Computed values

[r2SCAN+D4] gold (Au), [111] axis strained uniaxially by +1.5% (remark: doubtful: the k-mesh, or the interpolation on it, may be too coarse): strain energy = -0.068 meV/atom, uniaxial tensile stress (negative in compression) = 0.541 GPa
[PBEsol] tetragonal barium tungstate, biaxially strained by -3% in the (001) plane, cell otherwise fixed: strain energy = 16.14 meV/atom, mean in-plane stress (negative in compression) = -5.710 GPa
[PET-OMAD-S (machine-learned potential)] Y₂NBi (space group P4/nmm), -1% biaxial strain parallel to (110): strain energy = 2.763 meV/atom, mean in-plane stress (negative in compression) = -1.988 GPa
[LDA] zinc-blende mercury telluride, uniaxial ε_[111] = +3%, ε_⊥ = 0: strain energy = 6.379 meV/atom, uniaxial tensile stress (negative in compression) = 2.223 GPa
[PBEsol] α-V2O5 (space group Pmmn), +1.5% biaxial strain in the (100) plane: strain energy = 1.761 meV/atom, mean in-plane stress (negative in compression) = 1.421 GPa
[r2SCAN] wurtzite gallium phosphide (space group P6₃mc), [112̄0] axis strained uniaxially by +0.8%: strain energy = 0.562 meV/atom, uniaxial tensile stress (negative in compression) = 1.214 GPa
[r2SCAN+D3(BJ)-ATM] Ba₂Sn₃O₈ (space group C2/m), biaxially strained by +1.5% in the (001) plane, cell otherwise fixed: strain energy = 4.925 meV/atom, mean in-plane stress (negative in compression) = 3.159 GPa
[r2SCAN+rVV10] SrRu2O6 (space group P-31m), +0.8% biaxial strain in the (10-10) plane: strain energy = 0.589 meV/atom, mean in-plane stress (negative in compression) = 0.930 GPa
[r2SCAN+D3(BJ)] aluminum monotelluride (AlTe) (space group R3̄m), +1.5% biaxial strain parallel to (0001): strain energy = 3.824 meV/atom, mean in-plane stress (negative in compression) = 1.275 GPa
[BEEF-vdW] MgCdTe₂ (space group R3m), [0001] axis strained uniaxially by -2%: strain energy = 2.048 meV/atom, uniaxial tensile stress (negative in compression) = -0.847 GPa
[PBEsol] HfTiSn2C4 (space group P3m1), -3% biaxial strain in the (11-20) plane: strain energy = 21.29 meV/atom, mean in-plane stress (negative in compression) = -7.185 GPa
[mBEEF] rock-salt SrS (space group Fm-3m), +0.8% uniaxial strain along [111]: strain energy = 0.299 meV/atom, uniaxial tensile stress (negative in compression) = 0.583 GPa
[PET-MAD-S 1.6 (machine-learned potential)] Sc₂N (space group P6₃mc), +2.4% biaxial strain parallel to (112̄0): strain energy = 12.11 meV/atom, mean in-plane stress (negative in compression) = 4.961 GPa
[r2SCAN] Sc3Co2Ga (space group P4/mmm), -2.4% uniaxial strain along [001] (remark: doubtful): strain energy = 3.910 meV/atom
[PET-MAD-S 1.6 (machine-learned potential)] Au₄Ag₂ZnCd (space group I4/mmm), [110] axis strained uniaxially by +2%: strain energy = 0.712 meV/atom, uniaxial tensile stress (negative in compression) = 0.583 GPa
[N12] HgZn₃Se₂Te₂ (space group P3m1), [112̄0] axis strained uniaxially by -1.5%: strain energy = 1.081 meV/atom, uniaxial tensile stress (negative in compression) = -0.808 GPa
[PET-MAD-S 1.6 (machine-learned potential)] Pt₃Ag₂Cu (space group P3̄m1), [112̄0] axis strained uniaxially by -2%: strain energy = 4.716 meV/atom, uniaxial tensile stress (negative in compression) = -5.239 GPa
[optB88-vdW] W₂Se₃Te (space group P3m1), +1.5% biaxial strain parallel to (0001): strain energy = 6.122 meV/atom, mean in-plane stress (negative in compression) = 2.795 GPa
[r2SCAN+D3(BJ)] 3R-indium monoselenide, -1% biaxial strain parallel to (0001): strain energy = 1.680 meV/atom, mean in-plane stress (negative in compression) = -0.896 GPa
[N12] MgBi2O6 (space group P42/mnm), +1% uniaxial strain along [001]: strain energy = 0.817 meV/atom, uniaxial tensile stress (negative in compression) = 2.090 GPa
[PET-MAD-S 1.6+D3(BJ) (machine-learned potential)] Ba₂MgF₆ (space group I4/mmm), -0.75% biaxial strain parallel to (001): strain energy = 0.707 meV/atom, mean in-plane stress (negative in compression) = -1.064 GPa
[PBEsol] Sr₂GeSe₄ (space group Ama2), biaxially strained by -2.25% in the (001) plane, cell otherwise fixed: strain energy = 6.135 meV/atom, mean in-plane stress (negative in compression) = -1.638 GPa
[PET-OMAD-S+D3(BJ) (machine-learned potential)] Cd3STe2 (space group Imm2), -2% biaxial strain in the (001) plane: strain energy = 3.161 meV/atom, mean in-plane stress (negative in compression) = -0.847 GPa
[PET-OMat-S+D3(BJ) (machine-learned potential)] In₂Al₂PAs₃ (space group R3m), shear strain of +1.12% between the [11̄00] and [112̄0] directions: strain energy = 0.288 meV/atom, shear component of the stress tensor = 0.361 GPa
[r2SCAN+D3(BJ)] Se₂S (space group C2), -0.5% biaxial strain parallel to (010) (remark: doubtful: it relaxed to a cell whose proportions differ from the given one's by over 8%): strain energy = 0.251 meV/atom, mean in-plane stress (negative in compression) = -0.310 GPa
[PBEsol] K₂HgSiSe₄ (space group I4̄2m), uniaxial ε_[001] = +2.4%, ε_⊥ = 0: strain energy = 3.399 meV/atom, uniaxial tensile stress (negative in compression) = 1.694 GPa
[PET-OMAD-S (machine-learned potential)] Mg₂ScPd₃ (space group P4/mmm), [110] axis strained uniaxially by -1.5%: strain energy = 0.710 meV/atom, uniaxial tensile stress (negative in compression) = -0.877 GPa
[SevenNet-0+D3(BJ) (machine-learned potential)] LaYTa₂O₈ (space group P2), biaxially strained by +2.4% in the (001) plane, cell otherwise fixed: strain energy = 12.63 meV/atom, mean in-plane stress (negative in compression) = 6.042 GPa
[SCAN+rVV10] InAl₂NAs₂ (space group I4̄m2), +3% biaxial strain parallel to (001): strain energy = 13.88 meV/atom, mean in-plane stress (negative in compression) = 3.975 GPa
[PET-OMat-S (machine-learned potential)] ScGaAlN₃ (space group P3m1), uniaxial ε_[11̄00] = +1%, ε_⊥ = 0: strain energy = 1.335 meV/atom, uniaxial tensile stress (negative in compression) = 4.232 GPa
[AM05] gallium arsenide (GaAs), shear strain of +2.25% between the [001] and [110] directions: strain energy = 2.022 meV/atom, shear component of the stress tensor = 1.236 GPa
[r2SCAN] InGaB₂N₄ (space group I4̄2m), uniaxial ε_[001] = +1.6%, ε_⊥ = 0: strain energy = 3.141 meV/atom, uniaxial tensile stress (negative in compression) = 7.242 GPa